First-principles data

Compound, Symmetry, Case, Functional, Result
Ag1 Cu1 S1, #63, "(100) surface plane, 7.8 Å film", PBEsol, electron affinity 4.11 eV
Bi2SSe2, R-3m, "sheet, 2 layers", PBE+D3, electron affinity 5.32 eV
Cs2PbCdBr3Cl3, Pmmm, -, r2SCAN, mean interatomic distance between chlorine and its 2 nearest neighbouring atoms 2.742 Å
Mo1 Re1 S2 Se2, #8, "2D sheet, 1 layer", PBE+D3(BJ), cleaving energy 0.59 J m-2